Within scalar-relativistic r2SCAN, the S + Ir system (two neutral atoms in free space) (lowest potential curve found, separated-atom asymptote set to zero) (remark: not checked against measurements; lacks spin-orbit coupling, which matters here) is found to have an interaction energy ΔE_int at 1.6 Å of 0.898 eV, an interaction energy ΔE_int at 1.8 Å of -3.467 eV and an interaction energy ΔE_int at 2 Å of -4.811 eV.
Within rev-vdW-DF2, Ti(N(CH3)2)2Cl adsorbed on Al-terminated γ-TiAl(110) is found to have a total net Bader charge summed over the adsorbate atoms of -0.79 e, a ΔΦ (after minus before adsorption) at one adsorbate per 1.37 nm² of -0.50 eV and an upper end of the adsorbate's harmonic vibrational spectrum of 3003 1/cm.
Within r2SCAN meta-GGA, In on Hf's site next to interstitial H in monoclinic HfO2 (space group P21/c) (charge 0) is found to have a net atomic charge from Bader analysis for one O atom 1.1 Å from the center of the defect of -1.32 e, a net atomic charge from Bader analysis for one O atom 2.1 Å from the center of the defect of -1.29 e, a mean QTAIM charge q(O) of 2 atoms 2.2 Å from the centre of the defect of -1.35 e, a net atomic charge from Bader analysis for one O atom 2.7 Å from the center of the defect of -1.28 e, a net atomic charge from Bader analysis for one Hf atom 2.9 Å from the center of the defect of 2.64 e and a mean QTAIM charge q(O) of 2 atoms 3.1 Å from the centre of the defect of -1.36 e.
CH2C(O)CHC(CH2)O* → CH2C(O)CHC(CH)O* + H* on Ru(10-11) was studied in rev-vdW-DF2, where its dTS(C-H), breaking bond equals 1.60 angstrom, its TS imaginary mode frequency with a frozen slab (absolute value) equals 891 1/cm, its q_Bader(ads) at the TS equals -1.40 e and its zero-point energy correction to the forward activation energy equals -0.18 eV.
interstitial H near the interface of nitrided SiO2 on the polar faces of 4H-SiC (3.5 Å into the amorphous SiO2 from interface 1, the Si face, (0001), of 4H-SiC against nitrided SiO2, bonded to 1 C at charge +1, bonded to 1 Si at charge -1, Fermi level at the VBM of 4H-SiC, against H2 molecules) was studied in r2SCAN meta-GGA (remark: one site in one model; its depth differs with its charge; not checked against measurements), where its ΔEf, charge state +1 equals -1.78 eV and its ΔEf, charge state -1 equals 3.08 eV.
Within r2SCAN+rVV10, the etch reaction ZnCl2(s) + PMe3(g) → ZnCl2(PMe3)(g) of solid ZnCl2 (space group Pna21) is found to have a total reaction energy per atom removed of 0.44 eV.
the Te + Ta system (two neutral atoms in free space) (lowest potential curve found, separated-atom asymptote set to zero) was studied in scalar-relativistic r2SCAN (remark: not checked against measurements; lacks spin-orbit coupling, which matters here), where its interaction energy ΔE_int at 1.1 Å equals 191.6 eV, its interaction energy ΔE_int at 1.2 Å equals 126.5 eV, its interaction energy ΔE_int at 1.3 Å equals 83.74 eV, its interaction energy ΔE_int at 1.4 Å equals 55.94 eV, its interaction energy ΔE_int at 1.5 Å equals 36.38 eV and its interaction energy ΔE_int at 1.6 Å equals 23.01 eV.
A Cl atom (bonded to 3 Mo of the surface) of reacted AlMe2Cl (split into C2H6Al (on Mo) and Cl (on Mo)) on adsorbate-free Mo(110) (at a coverage of 0.89/nm²) was studied in r2SCAN ΔSCF on r2SCAN+rVV10 geometries (remark: its lab check passed, but had no case like this; other products may be lower), where its Cl 2p3/2 binding energy (referenced to the Fermi level, calibrated to one measured line) equals 199.43 eV.
The reaction SiHCl3(g) → SiHCl2* + Cl* (dissociative adsorption) at two bonded surface atoms (bare Ge and bare Ge) on otherwise H-terminated Si(110) (cell cross-section 1.25 nm² parallel to the surface) was studied in transition-state theory on rev-vdW-DF2//r2SCAN+rVV10 (remark: r2SCAN+rVV10 missed its lab check on barriers), where its base-10 logarithm of the rate constant (s⁻¹) at 800 °C, with the adsorbed state as the initial state equals 9.5 and its base-10 logarithm of the rate constant (s⁻¹) at 1000 °C, with the adsorbed state as the initial state equals 9.8.
AlClI_ads → AlCl_ads + I_ads on aluminum-terminated theta-phase CuAl2(001) was studied in harmonic transition-state theory on RPBE//rev-vdW-DF2 (remark: the saddle has no imaginary mode on a rigid slab), where its log10 kf(200 °C) in s⁻¹ equals 9.7, its log10 kf(300 °C) in s⁻¹ equals 10.2, its log10 kf(400 °C) in s⁻¹ equals 10.5 and its log10(k_rev/s⁻¹) at 300 °C, per site at unit coverages equals 12.8.
a single oxygen vacancy near the interface between (100)-oriented orthorhombic Hf0.5Zr0.5O2 and the amorphous SiO2 beneath it (layer: amorphous SiO2, distance from interface 2: 3.3 Å, bonded atoms: 2 Si) was studied in HSE06 hybrid DFT (remark: one site in one model), where its net spin magnetic moment in charge state +2 equals 0.00 μ_B and its nearest Si–Si spacing across the vacancy for q = +2 equals 4.75 angstrom.
Within harmonic transition-state theory on rev-vdW-DF2, dissociation of adsorbed CCCC into 2 adsorbed C2 on the Al/Ir-terminated IrAl(110) surface (remark: this method missed its lab check on barriers) is found to have a log10 kf(200 °C) in s⁻¹ of -1.7, a log10 kf(300 °C) in s⁻¹ of 0.9, a log10 kf(400 °C) in s⁻¹ of 2.7 and a log10(k_rev/s⁻¹) at 300 °C, per site at unit coverages of -4.5.
Within DD-r2SCAN, a Pt dopant on a Si site in alpha-quartz silica (space group P3221, trigonal) (total spin moment of 1 μB in the -3 charge state and 0 μB in the -4 charge state) (remark: one charge is never the lowest (negative U); an unsure charge correction; such values missed their lab check) is found to have a classical (Franck-Condon) emission energy for radiative electron capture at charge -3 of 0.18 eV, a vertical optical ionization energy, electron to the conduction band, initial charge state -4 of 3.16 eV, a vertical optical emission energy, defect to valence band, charge -4 before capture of 7.42 eV and a vertical optical transition energy for hole ionization at q = -3 of 10.40 eV.
Within B3LYP-D4/C-PCM, transition state 2 for aqueous-phase rupture of the Ge–O bond by F⁻ in a GeCl(OH)2-OGeH3 cluster representing GeO2 (3 further explicit waters, etchant at 1 mol/L, associative path; at this point: Ge-O forms) is found to have a Ge–O distance to the leaving group of 1.819 angstrom, an imaginary frequency (absolute value) of 75 1/cm, a length of the forming Ge–O bond of 2.722 angstrom and an angle between the incoming and leaving groups at the reaction center of 77 degrees.
the formation of the BaCl⁺/Cl⁻ ion pair in electron collisions with free BaCl2 molecules was studied in ωB97M-V//ωB97X-D3(BJ) (remark: not checked against measurements), where its 0 K thermochemical limit for the reaction equals 6.37 eV.
Within HSE06 on r2SCAN geometries, an In atom (bonded to 5 O; to 6 O without the defect; 1.94 Å from the defect) at an O vacancy (charge 0; the missing O was bonded to 3 In and 1 Zn; nearest metals In at 1.9 Å, In at 2.0 Å, In at 2.4 Å, Zn at 2.7 Å and Ga at 3.6 Å) in amorphous 4:1:1 indium-gallium-zinc oxide (remark: such values missed their lab check, which had only other elements; a learned potential made the glass; it may ionize in a larger cell) is found to have a ¹¹⁵In NMR quadrupolar coupling parameter C_Q of -156 MHz.